Formula; Symmetry; Case; Functional; Result
Nb1 Pt1 S2 Se2; P3m1, no. 156; -; r2SCAN+D3(BJ); min. optical phonon freq. at Γ (imag. as negative) 29.37 cm⁻¹
Co3 Si4 Ti2; P3̄m1, no. 164; at the lattice parameters of Co₃V₂Si₄; r²SCAN; density of states N(E) averaged over approximately EF ± 0.2 eV 0.606 states/eV per atom
ordered Cd₀.₇₅Hg₀.₂₅Se₀.₅Te₀.₅; Pmm2, no. 25; (001) plane strained biaxially by -1%; MACE-MPA-0 (machine-learned potential); atomic volume 33.4 Å³ per atom
Na4Mg2CS2; P4/mmm; -; LDA; density of states N(E) averaged over approximately EF ± 0.2 eV 0.392 states/eV per atom